First-principles data

Task: estimate the EAM (force field) result for the (111) surface of L12 Fe3Pt (Pm-3m) (6.4 Å film).
Answer: surface energy 2.09 J/m2

Q: What does PBE+D3(BJ) give for a sheet of Sb2Se2Te (R-3m) (2 layers)?
A: The ionization potential is 5.08 eV.

Task: estimate the PBEsol result for a neutral B vacancy in AlB2-type HfB2 (P6/mmm) (24-atom cell).
Answer: mean outward shift of the defect site's first shell of neighbours 0.041 Å and largest shift of a host atom 0.041 Å

Q: What does PBE give for a slab model of the (001) surface of WTa$_2$Si$_6$ (~13 Å slab cut parallel to {0001} of the hexagonal parent structure, with Hf occupying the outermost Ta sites)?
A: The mean distance to the nearest neighbour is 2.576 Å, the height between the outermost atoms is 11.18 Å and the distance from a replaced site to the nearest atom of the rest of the film is 2.668 Å.

Task: estimate the LDA result for a 2D form of BiSbTe$_3$ (P2$_1$/m) (2 monolayers).
Answer: ionization potential 5.17 eV

Task: estimate the SevenNet-l3i5 (machine-learned potential) result for WHfN$_2$ (P$\bar{6}$m2) (remark: doubtful: it relaxed to a cell whose proportions differ from the given one's by over 8%).
Answer: shear modulus (Hill average) 80.12 GPa, Young's modulus (Hill average) 223.8 GPa, elastic constant C11 416.5 GPa, elastic constant C12 285.0 GPa, elastic constant C13 353.4 GPa and elastic constant C33 529.8 GPa

Q: What does PBE+D3 give for Mg4I5Br3 (Cm)?
A: The calculated band gap is 3.67 eV.

Q: What does PBEsol give for In$_5$AlAs$_4$Sb$_2$ (C222)?
A: The mean distance from Al to its 4 nearest neighbours is 2.500 Å.

Q: What does PBEsol give for the Bi$_2$O$_2$S(100) surface (I4/mmm) (3.8-Å-thick slab)?
A: The surface energy is 0.40 J/m2.

Q: What does LDA give for the Ge$_2$SiN$_4$(010) surface (P2$_1$/m) (7.6-Å-thick slab) (remark: doubtful: it includes the strain energy of another functional's geometry)?
A: The surface energy is 2.55 J/m2.

Q: What does LDA give for the Al$_2$NP(11$\bar{2}$0) surface (P3m1) (5.2-Å-thick slab)?
A: The surface energy is 0.89 J/m2.

Task: estimate the PBE result for BeAlGaO4 (P21/m).
Answer: calculated band gap 3.36 eV

In experiments on bulk Si (diamond structure, Fd-3m), the band gap is 1.1 eV (0 K).
Q: What does HSE06@PBE give for the diamond cubic Si(111) surface (H-terminated 15.7 Å slab)?
A: The calculated band gap is 1.47 eV.

Task: estimate the PET-OMat-S (machine-learned potential) result for a neutral aluminum vacancy (V_Al) in AlGaIn2As4 (Pmm2) (32-atom cell, from the pure elements).
Answer: formation energy 3.35 eV

Measurements on TiO2 (rutile, P42/mnm) find an electron affinity of 3.9 eV (approximate).
Q: What does PBEsol give for the TiO$_2$(10$\bar{1}$1) surface (P3$_1$21) (3.9-Å-thick slab)?
A: The electron affinity is 4.80 eV.

Task: estimate the PBE+D4 result for a neutral Au-on-In antisite in RbAu4In2 (I4/mcm) (28-atom cell).
Answer: density of states within about 0.4 eV of the Fermi level 0.305 states/eV per atom

Q: What does PBEsol give for the FeCrSb$_2$(10$\bar{1}$0) surface (P$\bar{3}$m1) (6.8-Å-thick slab)?
A: The surface energy is 1.35 J/m2.

Q: What does PW91 give for AlAuPt$_{10}$P$_2$ (Pmmm) (remark: doubtful)?
A: The density of states within about 0.4 eV of the Fermi level is 0.454 states/eV per atom.

Q: What does r2SCAN give for SrPbHfTiO6 (Pmmm)?
A: The electron effective mass is 0.78 m_e.

Task: estimate the PBEsol result for a neutral vacant aluminum site (next to 8 Al, 1 Nb and 3 Ta) in Al$_6$NbTa (C2/m) (cell size N$_{atoms}$ = 24).
Answer: mean outward shift of the defect site's first shell of neighbours -0.053 Å and largest shift of a host atom 0.147 Å

Task: estimate the r2SCAN result for a slab model of the (110) surface of VHfO$_4$ (t$_{film}$ ≈ 7 Å, surface ∥ parent {100}_tet, S replacing the outermost O).
Answer: largest spin moment on one atom 1.485 μB

Task: estimate the r2SCAN+D3(BJ) result for a sulfur dopant on a phosphorus site (next to 3 Al and 1 Ga) in Al$_3$Ga$_2$P$_2$As$_3$ (Cm) (12.5% S substitution).
Answer: calculated widest gap near the Fermi level 1.705 eV and calculated gap between filled and empty levels 0.000 eV

Task: estimate the GFN1-xTB (tight binding) result for a neutral vacant molybdenum site in MoTiS$_4$ (P$\bar{6}$m2) (cell size N$_{atoms}$ = 24) (remark: doubtful: it relaxed to a cell whose proportions differ from the given one's by over 8%).
Answer: density of states within about 0.4 eV of the Fermi level 0.637 states/eV per atom

Task: estimate the LDA result for the GaYMg(10$\bar{1}$0) surface (P$\bar{6}$2m) (6.2-Å-thick slab).
Answer: surface energy 1.50 J/m2

Task: estimate the r2SCAN result for LiMgAs (F-43m).
Answer: volume 19.5 Å³/atom

Task: estimate the PET-OMAD-S (machine-learned potential) result for the (100) surface of TlSe-type TlInS2 (I4/mcm) (11.6 Å film).
Answer: surface energy 0.18 J/m2

Q: What does r2SCAN give for a 2D form of W$_3$SeS$_5$ (remark: doubtful: it includes the strain energy of another functional's geometry)?
A: The formation energy is -0.84 eV/atom.

Task: estimate the PBEsol result for a cobalt dopant on a silicon site (site 2 of 2) in Si$_4$Ge$_3$C (R3m) (+3% (111) epitaxial strain, dopant fraction 1/16).
Answer: lattice constant a 7.624 Å, lattice constant c 8.962 Å, mean distance from the doped site to its nearest neighbour 1.926 Å and change in volume per atom -0.228 %

Q: What does r2SCAN+SOC give for the (101) surface of Zr2Rh (I4/mcm) (6.3 Å film) (remark: doubtful: it includes the strain energy of another functional's geometry)?
A: The surface energy is 1.85 J/m2.

Q: What does RPBE give for the TaYSi$_2$(010) surface (Pmc2$_1$) (5.3-Å-thick slab)?
A: The work function is 3.30 eV.

Experimentally, SiO2 (amorphous) has a mean surface energy of 0.26 J/m² (296 K, total surface energy, anhydrous, heat of solution).
Task: estimate the PBEsol result for the rutile-type SiO$_2$(110) surface (8.9-Å-thick slab).
Answer: surface energy 1.44 J/m2

Task: estimate the LDA result for a neutral vacant oxygen site (3-fold site) in SnHfSr$_2$O$_6$ (C2/m) (relative to the pure elements, supercell of 30 atoms).
Answer: formation energy 5.17 eV